DFT results

free-standing (101) slab of tetragonal (P42/nmc) HfO$_2$ with 6 cation layers, indexed on a 3.6 × 3.6 × 5.2 Å cell, bare, doped with 1 Nb for Hf and 1 N for O per 45 Å² cell, dopants in the second cation layer / PBEsol on r²SCAN+rVV10 geometries (remark: not checked against measurements; the doped film is only metastable) / solution energy (taking up monoclinic NbON and giving off monoclinic HfO2) 0.453 eV per Nb / change in vacuum-level offset upon doping (face nearer the dopants minus far face) 0.00 eV
Zr$_5$Sb$_3$S [P6$_3$/mcm], r2SCAN-optimized geometry / r²SCAN + SOC + Boltzmann transport with a constant mean free path (remark: not checked against measurements) / transverse orbital magnetoresistance Δρ/ρ at Bλ = 100 T nm (averaged over three axes) 4.5 % / transverse orbital magnetoresistance Δρ/ρ at Bλ = 1000 T nm (averaged over three axes) 90 % / orbital Δρ/ρ (B ∥ I, three-axis average, Bℓ = 100 T nm) 1.8 % / orbital Δρ/ρ (B ∥ I, three-axis average, Bℓ = 1000 T nm) 23 %
otherwise H-terminated Ge(001)-2×1 with −3.0% in-plane strain, reaction B2H6(g) → BH3* + BH3(g) (dissociative adsorption) at the two atoms of one dimer (bare Ge and bare Ge), surface supercell of 2.41 nm² / HSE06-D3(BJ)//r²SCAN+rVV10 (remark: not checked against measurements) / E$_{ads}$ before reaction (negative = bound) -0.41 eV / ΔE$_{rxn}$ from the separated reactants to the separated products 1.06 eV / E$_{rxn}$ at the most stable site found (separated products vs. separated reactants) 0.67 eV
gaseous MoO2Cl(NH2), name: amidochlorodioxomolybdenum / PBE0-D3(BJ)//ωB97X-D3(BJ) (remark: not checked against measurements) / vertical IP 10.73 eV / adiabatic ionization energy (AIE) 10.27 eV / EA (vertical) 0.80 eV
zb-ZnO:Mg with Mg on 50% of cation sites, 0 GPa, Zn$_{24}$Mg$_{24}$O$_{48}$ quasirandom supercell, single configuration / r2SCAN (remark: not checked against measurements) / energy referenced to the wurtzite polymorph 36.4 meV per formula unit
dimolybdenum nitride (Mo$_2$N) [I4$_1$/amd], random substitution of molybdenum by silicon, Mo-site fraction 9%, overall site fraction 6.2/100 / PBEsol (remark: the perfect host distorts too; even the perfect host changes shape in PBEsol, so it may not keep this structure; a cell changed shape, which a film might not allow) / rms displacement u$_{rms}$ of atoms from their lattice sites 0.16 Å / largest principal strain against the perfect crystal at equal volume (in any cell, uncertain by up to 2 points) 3.4 %
calcium fluoride (CaF$_2$) [Fm$\bar{3}$m], Ti$_{\mathrm{i}}$ center, dopant-favourable growth limit, μ_Ti − μ_Ti(elemental) = 0 eV / r²SCAN with HSE06 band edges (remark: a lower state may be missing; not checked against measurements) / E$_f$(q = +1, E$_F$ = E$_{VBM}$) -2.13 eV / E$_f$(q = 0, E$_F$ = E$_{VBM}$) 6.32 eV
an isolated pair of neutral Ti and Sr atoms, lowest electronic state found, positive if the Sr end is positive / scalar-relativistic r²SCAN / μ(R = 2 Å) 2.74 D / μ(R = 2.2 Å) 2.11 D / μ(R = 2.4 Å) 1.01 D / μ(R = 2.6 Å) 0.24 D
low-density amorphous InGaZnO$_4$ (4.75 g/cm³), Ga atom (bonded to 4 O at 1.79 to 1.94 Å), sample 5, generated by quenching, no defect introduced / LAK on r²SCAN geometries (remark: such values missed their lab check; a learned potential made the glass; the sign means little, as η is near 1) / nuclear quadrupole coupling constant C_Q of ⁷¹Ga 22.6 MHz
nickel (Ni) [Fm$\bar{3}$m], H$_{\mathrm{i}}$ center, FM order, global-minimum site, CN(H–Ni) = 6 / RPBE / net Bader charge of hydrogen -0.21 e / volume of the H atom's Bader basin 2.7 Å³ / local magnetic moment on H 0.00 Bohr magnetons / change in total magnetic moment relative to the perfect crystal -0.7 Bohr magnetons
the reaction Al(CH3)2BrCl* + TaBr4* → Ta(CH3)Br4* + Al(CH3)BrCl* on Al-terminated Al3Ta(110) / r²SCAN+rVV10//rev-vdW-DF2 (remark: this method puts whole depositions too far uphill) / ΔE$_r$ (each adsorbed species calculated separately) 0.25 eV
amorphous gallium-zinc oxide (5:1 Ga:Zn), O atom (bonded to 3 Ga; 2.58 Å from the defect) at an O vacancy (charge 0; the missing O was bonded to 2 Ga and 1 Zn; nearest metals Ga at 1.6 Å, Ga at 1.8 Å, Zn at 2.5 Å, Ga at 3.0 Å and Ga at 3.3 Å) / LAK on r²SCAN geometries (remark: such values missed their lab check; a learned potential made the glass) / ¹⁷O quadrupolar coupling constant C_Q 4.06 MHz
SiO2 on Si(001), added P atom (bonded to 3 O at 1.61 to 1.65 Å; 3.1 Å into the amorphous SiO2 from the interface) at a Si dangling bond (backed by three O) with P in place of the Si (charge 0; 3.1 Å into the amorphous SiO2 from the interface) in a stack / r²SCAN ΔSCF on HSE06 geometries (remark: atoms' shifts narrowly missed their lab check; one small model of the interface) / P 2p3/2 core-level binding energy referenced to the Si VBM, calibrated against one measured line 133.05 eV
clean Co(0001), C atom (in C7H10Pt; bonded to H and 2 C; one of 2 alike) of reacted Pt(MeCp)Me3 (split into C7H10Pt (on Co) and 2 × CH3 (on Co)), adsorbate coverage of 1.19 per nm² / r²SCAN ΔSCF on r²SCAN+rVV10 geometries (remark: its lab check passed, but had no case like this; other products may be lower) / binding energy E$_b$ of the carbon 1s level with respect to the Fermi energy after calibration to one experimental line 283.69 eV
N on O's site in amorphous Ga2O3, at an O site originally bonded to Ga at 1.82 Å, Ga at 1.91 Å, Ga at 1.95 Å / DD-PBE0 (remark: a learned potential made the glass; not checked against measurements, and a related check on crystals missed; a single hole may be bound too weakly; one site in one model) / effective correlation energy U 0.43 eV
amorphous MgSiO3, reaction Si-O + H2O → Si-OH + H-O of one molecule with one Si-O bond, at one 1.62 Å bond picked as typical, with the attacked Si bonded to 4 O, and the leaving O to 1 Si and 2 Mg at angles of 98° and 130° to the bond / r²SCAN+rVV10 (remark: a learned potential made the glass; other bonds change too) / zero-point vibrational energy correction for the pre-reactive complex with respect to the separated molecule and glass 0.13 eV
amorphous In-Ga-Zn oxide (In:Ga:Zn = 3:1:1), O atom (bonded to 4 In; 2.91 Å from the defect) at an O vacancy (charge 0; the missing O was bonded to 3 In and 1 Ga; nearest metals Ga at 1.6 Å, In at 1.8 Å, In at 2.4 Å, In at 2.7 Å and In at 3.4 Å) / HSE06 on r²SCAN geometries (remark: such values missed their lab check; a learned potential made the glass) / ¹⁷O quadrupolar coupling constant C_Q 4.05 MHz
4-layer MoS$_2$ with AbA CaC AcA CbC stacking, sites labeled bottom to top, uppercase for anions and lowercase for cations / rev-vdW-DF2 (remark: not checked against measurements) / E$_{VBM}$ − E$_{vac}$ (top side) -5.607 eV / vacuum-aligned CBM (top-side vacuum reference) -4.622 eV
Al$_8$Mo$_3$ [C2/m], Al–vacancy pair on the Mo sublattice, beta = 101° / RPBE + transition-state theory with r²SCAN vibrations (remark: the same calculation in r2SCAN missed its lab check on diffusion in compounds; a lower path may exist; uses lower magnetic states in which it wasn't relaxed; an unusually large prefactor, for which the harmonic approximation is untested) / log10 of the defect diffusion coefficient along the a axis in cm²/s at 300 °C -43.7
β-Ga$_2$O$_3$ (space group C2/m) doped with 9.5×10²⁰ cm⁻³ H substituting for 1.67% of the O, periodic array of neutral dopants, site beside 3 Ga (1 of them tetrahedral), at the undoped r2SCAN lattice, a competing form, moved to the site beside 3 Ga (2 of them tetrahedral), site symmetry m / r2SCAN (remark: not checked against measurements) / energy relative to the preferred form with site symmetry m 0.19 eV / average distance from H to its nearest neighbors 1.967 Å / min. NN distance of H 1.724 Å / maximum nearest-neighbor (NN) distance d$_{max}$ of H 2.454 Å / off-site displacement of the hydrogen atom 0.30 Å
amorphous HfO$_2$ with 6.7 OH/nm², reaction O-H* + HfCp(NMe2)3 → O-Hf(C5H5)(NMe2)2* + HNMe2 (HfCp(NMe2)3 = (cyclopentadienyl)tris(dimethylamido)hafnium) at a full inhibitor layer of pivalic acid (bound by tBuCOOH + OH* → C5H9O2* + H2O; 3.3 per nm²), less one molecule per cell,, A = 1.19 nm², P = 10 Pa / transition-state theory on HSE06-D3(BJ)//r²SCAN+rVV10 (remark: not checked against measurements; one patch of a glass that a learned potential made; with estimated vibrations) / log10 of the net rate per site in s⁻¹ at 150 °C, for this reaction in the absence of competing ones -21.4 / log10 of the net rate per site in s⁻¹ at 250 °C, for this reaction in the absence of competing ones -18.7 / log10 of the net rate per site in s⁻¹ at 350 °C, for this reaction in the absence of competing ones -16.8
ditantalum nitride (Ta$_2$N) [P$\bar{3}$1m], Ni$_{\mathrm{Ta}}$ center, chemical-potential range limited by precipitation of the pure elements or by vacancies forming spontaneously, without other compounds as competing phases / PBEsol on r²SCAN geometries (remark: not checked against measurements) / E$_{sol}$(Ni), Ta-rich, μ_Ni = E$_{bulk}$(Ni) 2.28 eV / E$_{sol}$(Ni), N-rich, μ_Ni = E$_{bulk}$(Ni) 0.69 eV
gas-phase dissociative ionization e⁻ + SiH3(NHMe) → SiH3⁺ + NHMe + 2 e⁻ / ωB97M-V//ωB97X-D3(BJ) (remark: not checked against measurements) / thermochemical onset at 0 K 12.08 eV
β-Si$_3$N$_4$(0001) termination carrying 6.0 NH$_2$ + 6.0 NH per nm², surface N atom (bonded to 2 H and 2 Si; donating 2 H bonds to N; 1.4 Å below the adsorbate-free surface's top heavy atom) beside the adsorbed product of the step N-TaCl4* + NH3 → N-TaCl3(NH2)* + HCl (earlier: TaCl5 binds at N-H and loses Cl as HCl), adsorbate coverage of 0.67 per nm² / r²SCAN+rVV10 (remark: the product may have lower forms) / smallest bonded N–H distance 1.05 Å / max. N-H bond distance 1.06 Å / smallest bonded N–Si distance 1.80 Å / max. N-Si bond distance 1.82 Å / min. donated HB length (H···N) 1.75 Å